Simulation summary

At the RPBE//rev-vdW-DF2 level, the reaction HCOOH* → HCO* + OH* on Mo(110) precovered with 1.8 CH2CHCHCH2 per nm² (1.12 nm² cell) (remark: the layer has a lower arrangement that the search missed; any barrier to entering the layer is left out) shows a saddle-point energy with respect to the gaseous reactant of -0.36 eV. According to RPBE//rev-vdW-DF2, the reaction CoCp(CO)2* → CoCp(CO)* + CO* on Si-terminated CoSi2(111) precovered with 8.1 H per nm² (A = 1.49 nm²) (remark: the layer has a lower arrangement that the search missed) has a saddle-point energy with respect to the gaseous reactant of 0.97 eV. According to optB88-vdW//rev-vdW-DF2, the reaction Rh(C2H4)2(acac)* → Rh(C2H4)2* + acac* on Rh(111) precovered with 11.4 Al per nm² (1.57 nm² cell, acac: acetylacetonate) (remark: the same calculation in rev-vdW-DF2 missed its lab check on clean surfaces' barriers; the layer has a lower arrangement that the search missed; the surface itself rearranges; the search may have missed a lower arrangement of the layer) has a saddle-point energy with respect to the gaseous reactant of -4.41 eV. According to rev-vdW-DF2, CH3CH2OH(a) → CH2CH2OH(a) + H(a) on Ru(0001) precovered with 1.3 1,5-COD/nm² (1.59 nm² cell, cod: 1,5-cyclooctadiene) (remark: this method missed its lab check on clean surfaces' barriers; any barrier to entering the layer is left out) has a saddle-point energy with respect to the gaseous reactant of -0.03 eV. According to rev-vdW-DF2, the reaction Ir(EtCp)(CO)2* → Ir(cyclo[C(CHCH3)CHCHCHCH])(CO)2* + H* on Ir(111) precovered with 5.6 NH per nm² (A = 1.61 nm²) (remark: this method missed its lab check on clean surfaces' barriers; the layer has a lower arrangement that the search missed; the layer rearranges into a higher form than its reference, and a lower one may exist; the search may have missed a lower arrangement of the layer) has a saddle-point energy with respect to the gaseous reactant of -1.91 eV and a coverage-induced shift of the transition-state energy from its clean-surface value, both relative to the gas phase of 1.15 eV. According to optB88-vdW//rev-vdW-DF2, the reaction SiH3CH3* → CH3* + SiH3* on Si-terminated C54-TiSi2(111) precovered with 10.3 CH3 per nm² (1.36 nm² cell) (remark: the same calculation in rev-vdW-DF2 missed its lab check on clean surfaces' barriers; the layer has a lower arrangement that the search missed; the surface itself rearranges; counts from the reactant's rearranged layer; may include a further rebuilding of the surface; the barrier may be too low, as DFT didn't follow the whole path) has a saddle-point energy with respect to the gaseous reactant of 2.64 eV. According to rev-vdW-DF2, the reaction Si2Cl6* → 2 SiCl3* on Ni-terminated δ-Ni2Si(100) (axes b < a < c) precovered with 1.9 PF3 per nm² (1.05 nm² cell) (remark: this method missed its lab check on clean surfaces' barriers; close to its periodic image, so may depend on the cell's size; any barrier to entering the layer is left out; only an estimate, as no saddle converged) has a saddle-point energy with respect to the gaseous reactant of -0.59 eV. At the optB88-vdW//rev-vdW-DF2 level, the reaction Ru(tmm)(CO)3* → Ru(CO)3* + tmm* on Al-terminated RuAl(100) precovered with 14.9 Al per nm² (1.61 nm² cell, tmm: trimethylenemethane) (remark: the same calculation in rev-vdW-DF2 missed its lab check on clean surfaces' barriers; the barrier may be far too high, as the path may not begin at the reactant's lowest pose; the surface itself rearranges; the layer is metastable; the path may rise further; only an estimate, as no saddle converged) shows a saddle-point energy with respect to the gaseous reactant of -1.80 eV. According to RPBE//rev-vdW-DF2, the reaction SiH3CH3* → CH3* + SiH3* on the Co/Si termination of CoSi(100) precovered by Cl at 8.5 per nm² (A = 1.17 nm²) (remark: the saddle has no imaginary mode on a rigid slab; the layer rearranges into a higher form than its reference, and a lower one may exist) has a saddle-point energy with respect to the gaseous reactant of 4.12 eV. According to rev-vdW-DF2, chlorine transfer to the surface (SiH2Cl2* → SiH2Cl* + Cl*) on tetragonal WSi2(112) with Si termination and an initial Cl adatom density of 8.0 nm⁻² (A = 1.24 nm²) (remark: this method missed its lab check on clean surfaces' barriers; the layer has a lower arrangement that the search missed; the barrier may be too high, as the path starts above the reactants' lowest state; the surface itself rearranges; counts from the reactant's rearranged layer; the top may be too high, as its layer is in a higher form than the reactant's; may include a further rebuilding of the surface) has a saddle-point energy with respect to the gaseous reactant of 1.91 eV and a coverage-induced shift of the transition-state energy from its clean-surface value, both relative to the gas phase of 1.81 eV. According to RPBE//rev-vdW-DF2, the reaction SiI3OCH(CH3)2* → CH3CH(CH3)O* + SiI3* on Si/Ti-terminated Ti5Si3(0001) (remark: the program warned about an electronic state; it probably has a faster way to split; further bonds break past the saddle) has a saddle-point energy with respect to the gaseous reactant of -0.78 eV. At the RPBE//rev-vdW-DF2 level, the surface reaction SiH3N(CH3)2_ad → SiH2N(CH3)2_ad + H_ad on Si-terminated MoSi2(112) (tetragonal phase) in the presence of 14.5 coadsorbed F per nm² (A = 1.24 nm²) (remark: the layer has a lower arrangement that the search missed; the barrier may be too high, as the path starts above the reactants' lowest state; the surface itself rearranges; the layer rearranges into a higher form than its reference, and a lower one may exist; may include a further rebuilding of the surface) shows a saddle-point energy with respect to the gaseous reactant of 1.83 eV and a coverage-induced shift of the transition-state energy from its clean-surface value, both relative to the gas phase of 1.61 eV. According to optB88-vdW//rev-vdW-DF2, SiHCl3(ads) → SiHCl2(ads) + Cl(ads) on Si-terminated NiSi2(111) at an Cl precoverage of 8.7 nm⁻² (A = 1.15 nm²) (remark: the same calculation in rev-vdW-DF2 missed its lab check on clean surfaces' barriers; the barrier may be too high, as the path starts above the reactants' lowest state; the surface itself rearranges; the layer rearranges into a higher form than its reference, and a lower one may exist) has a saddle-point energy with respect to the gaseous reactant of 2.45 eV. At the rev-vdW-DF2 level, the reaction Ni(Me-amd)2* → Ni(Me-amd)* + Me-amd* on Al/Ni-terminated NiAl(110) precovered with 21.9 Ni per nm² (1.64 nm² cell, Me-amd: N,N'-dimethylacetamidinate) (remark: this method missed its lab check on clean surfaces' barriers; DFT didn't follow the whole path) shows a saddle-point energy with respect to the gaseous reactant of -4.10 eV.